Calculated properties

crystal, symmetry, case, theory, remark, substitution energy E_sub [eV]
SnHfSi2O8, I-4m2, "Ga dopant on a Si site (GaSi) (site 1 of 2), 1 in 6", PBEsol, -, 5.5
Ga2TeSe, R3m, "As dopant on a Te site (AsTe), under -1% of biaxial strain in the (0001) plane (on the ordered crystal's own axes), 1 in 7", optB88-vdW, doubtful: it includes the strain energy of another functional's geometry, 0.6
MoTaS2Se2, P-6m2, "P dopant on a S site (PS), 1 in 8", vdW-DF-cx, doubtful: it includes the strain energy of another functional's geometry, 2.3
hexagonal La2O3, -, "Sr dopant on a La site (SrLa), 1 in 12", PET-OMat-S+D3(BJ) (machine-learned potential), -, 3.2
Fe3CoNi2, Pmmm, "Ga substituting for Ni, 1 in 12", PET-OMat-S (machine-learned potential), -, -0.5
In2PSb, R3m, "Mg dopant on an In site (MgIn) (next to 1 P and 3 Sb), 1 in 14", PET-OMAD-S (machine-learned potential), -, 0.0
HfSSe, P3m1, "P dopant on a S site (PS), under +1.5% of biaxial strain in the (0001) plane, 1 in 9", PBE, doubtful: it includes the strain energy of another functional's geometry, 2.4
MoP, P3m1, "S dopant on a P site (SP), under -0.8% of biaxial strain in the (0001) plane, 1 in 18", PET-MAD-S 1.6 (machine-learned potential), -, 0.5